Relaxed structures from a DFT study of the reaction MoCl5* → MoCl4* + Cl* on Mo(321) precovered with 10.8 H per nm²

They can include metastable forms and reference structures, such as a clean host or a free molecule. Learned potentials proposed many of the starting structures, and made any amorphous part.

A slab (H12Mo66), relaxed in rev-vdW-DF2 with the first 30 atoms held:
78
Lattice="9.9571 0 0 -1.9914 11.1768 0 0 0 25" pbc="T T F"
Mo 0 0 6
Mo 7.966 1.863 6
Mo 5.974 3.726 6
Mo 3.983 5.588 6
Mo 1.991 7.451 6
Mo 0 9.314 6
Mo 2.987 0.532 6.841
Mo 0.996 2.395 6.841
Mo 8.961 4.258 6.841
Mo 6.97 6.121 6.841
Mo 4.978 7.983 6.841
Mo 2.987 9.846 6.841
Mo 5.974 1.065 7.683
Mo 3.983 2.927 7.683
Mo 1.991 4.79 7.683
Mo 0 6.653 7.683
Mo 7.966 8.516 7.683
Mo 5.974 10.379 7.683
Mo 8.961 1.597 8.525
Mo 6.97 3.46 8.525
Mo 4.978 5.322 8.525
Mo 2.987 7.185 8.525
Mo 0.996 9.048 8.525
Mo -0.996 10.911 8.525
Mo 3.983 0.266 9.366
Mo 1.991 2.129 9.366
Mo 0 3.992 9.366
Mo 7.966 5.854 9.366
Mo 5.974 7.717 9.366
Mo 3.983 9.58 9.366
Mo 6.99 0.795 10.224
Mo 4.999 2.655 10.223
Mo 3.005 4.522 10.221
Mo 1.007 6.398 10.216
Mo -0.987 8.261 10.215
Mo 6.985 10.112 10.217
Mo 0.029 10.631 11.05
Mo 0.037 1.317 11.071
Mo 7.999 3.187 11.072
Mo 6.01 5.046 11.068
Mo 4.02 6.91 11.067
Mo 2.019 8.781 11.055
Mo 2.996 1.865 11.876
Mo 1.001 3.752 11.886
Mo -0.985 5.603 11.868
Mo 6.996 7.444 11.921
Mo 5.004 9.298 11.923
Mo 2.99 11.174 11.881
Mo 1.984 6.14 12.745
Mo 7.985 0.512 12.762
Mo 5.957 2.375 12.782
Mo 3.977 4.245 12.76
Mo 0.033 7.989 12.754
Mo 7.99 9.865 12.816
Mo 1.028 1.092 13.455
Mo 8.945 2.954 13.529
Mo 6.943 4.841 13.538
Mo 2.929 8.601 13.52
Mo 1.006 10.443 13.474
Mo 4.89 6.707 13.561
H 5.494 3.632 14.148
H 7.537 1.72 14.166
H 3.292 5.25 14.208
Mo 7.959 7.216 14.223
Mo 3.934 1.63 14.316
Mo 1.942 3.547 14.327
Mo -0.029 5.394 14.289
Mo 5.842 9.095 14.302
Mo 3.916 10.944 14.332
H 7.718 9.225 14.696
H 0.428 2.322 14.804
H 8.322 4.215 14.836
H 6.309 6.109 14.842
H 4.237 7.913 14.874
H 4.918 0.679 15.644
H 3.047 2.69 15.607
H 1.145 4.671 15.609
H 5.081 10.178 15.632
